## gaseous ReMe3⁻, quartet, anion of: trimethylrhenium
ωB97X-D3(BJ) results
shortest Re-C distance (center to ligand): 2.119 Å
longest Re-C distance (center to ligand): 2.186 Å
smallest C-Re-C angle: 83 degrees
largest C-Re-C angle: 141 degrees